Calculated properties

Crystal	Symmetry	Case	Theory	Result
Al2Ru3B2	Cmmm, #65	-	r²SCAN	rms displacement at 298 K (Ru, a) 0.072 Å; rms displacement at 298 K (Ru, b) 0.059 Å; rms displacement at 298 K (Ru, c) 0.054 Å; rms displacement at 298 K (Al, a) 0.066 Å; rms displacement at 298 K (Al, b) 0.064 Å; rms displacement at 298 K (Al, c) 0.065 Å
ZrMnSr2S5	Cmc2_1, #36	at T = 300 K	r²SCAN	median free path (heat carriers) 13 nm; median speed (heat carriers) 2.1 km/s; median lifetime (heat carriers) 7.0 ps
CoV3O8	P1	-	r²SCAN+U	mean phonon frequency (Co) 219 cm-1; mean phonon frequency (V) 337 cm-1; mean phonon frequency (O) 440 cm-1
Cd2Br3F	C2/m, #12	at T = 300 K	r²SCAN+rVV10	median speed (heat carriers along the best direction) 1.4 km/s; median lifetime (heat carriers along the best direction) 5.9 ps